compound & case & method & remark & segregation energy relative to the film centre, negative if favourable [eV per Sr] \\
\hline
a free-standing (010) film of 6 cation layers cut from polar orthorhombic (Pca21) Hf0.5Zr0.5O2 & polar axis c, Hf and Zr in alternate planes, 2×1 cell, bare, doped with 1 Sr for Hf and 1 O vacancy per 53 Å² cell, dopants in the second cation layer & r²SCAN+rVV10 & this method missed its lab check; includes a lasting rearrangement of the host with the dopants in the middle; includes a rearrangement of a face with the dopants in the middle & 0.124 \\